We ran HSE06 on C on B's site next to Si on B's site in h-BN (P63/mmc) (at the measured lattice, charge +1, spin 1/2, about C1 symmetry, nucleus: N with 2 B at 1.43 to 1.44 Å and 1 Si at 1.68 Å, 1.68 Å from the atom with the most spin) and found that its net p spin on the atom (in its PAW sphere) is 0.045 electrons.